Compound	Symmetry	Case	Method	Remark	Result
As1 Ba1 F7	P-1, No. 2	F<sub>i</sub> defect	r2SCAN with HSE06 band edges	-	unpaired electrons (charge +1) 0.00; unpaired electrons (charge 0) 1; unpaired electrons (charge -1) 0.00
Ba2 O6 Se1 Sr1	Fm-3m, No. 225	F<sub>O</sub> defect	r2SCAN with HSE06 band edges	-	unpaired electrons (charge +1) 0.00; unpaired electrons (charge 0) 1; unpaired electrons (charge -1) 0.00
K3 Na1 O6 Th2	C2/c, No. 15	V<sub>Na</sub> defect	r2SCAN with HSE06 band edges	further charges may be stable	unpaired electrons (charge 0) 1; unpaired electrons (charge -1) 0.00
Al5 As3 S3	Pmm2, No. 25	Si<sub>Al</sub> defect, 1a (0, 0, 0)	r2SCAN with HSE06 band edges	-	unpaired electrons (charge +1) 0.00; unpaired electrons (charge 0) 1; unpaired electrons (charge -1) 0.00
tetragonal perovskite BaTiO<sub>3</sub>	-	Si<sub>O</sub> defect, 1b (0.5, 0.5, 0.04)	r2SCAN with HSE06 band edges	further charges may be stable; By its imaginary polar vibration the perfect crystal would distort at 0 K, and these numbers are for the undistorted form	unpaired electrons (charge +4) 0.00; unpaired electrons (charge +3) 1; unpaired electrons (charge +2) 0.00
Mg1 Te2 Zn1	I-42d, No. 122	V<sub>Zn</sub> defect	r2SCAN+rVV10 with HSE06 band edges	further charges may be stable	unpaired electrons (charge -1) 1; unpaired electrons (charge -2) 0.00
Ag3 P11	Cm, No. 8	S<sub>P</sub> defect, 2a (0.81, 0, 0.04)	r2SCAN with HSE06 band edges	-	unpaired electrons (charge +1) 0.00; unpaired electrons (charge 0) 1; unpaired electrons (charge -1) 0.00
rhombohedral B<sub>4</sub>C	R-3m, No. 166	Si<sub>C</sub> defect, 3a (0, 0, 0)	r2SCAN with HSE06 band edges	further charges may be stable	unpaired electrons (charge +1) 1; unpaired electrons (charge 0) 0.00
Hf2 S6 Te1	C2/m, No. 12	Ni<sub>Hf</sub> defect	r2SCAN+rVV10 with HSE06 band edges	-	unpaired electrons (charge 0) 0.00; unpaired electrons (charge -1) 1; unpaired electrons (charge -2) 2
O2 Zr1	P4<sub>2</sub>/nmc, No. 137	K<sub>Zr</sub> defect	r2SCAN with HSE06 band edges	further charges may be stable	unpaired electrons (charge -1) 0.00; unpaired electrons (charge -2) 1; unpaired electrons (charge -3) 0.00
Cd4ZnSe5	R3m	Se on Cd's site, site 3a at 0 0 0.4	r2SCAN+rVV10 with HSE06 band edges	-	unpaired electrons (charge +2) 0.00; unpaired electrons (charge +1) 1; unpaired electrons (charge 0) 0.00; unpaired electrons (charge -1) 1; unpaired electrons (charge -2) 0.00
Cd1 Hg1 Mg2 Se4	I-42m, No. 121	Li<sub>Cd</sub> defect	r2SCAN+rVV10 with HSE06 band edges	-	unpaired electrons (charge +1) 0.00; unpaired electrons (charge 0) 1; unpaired electrons (charge -1) 0.00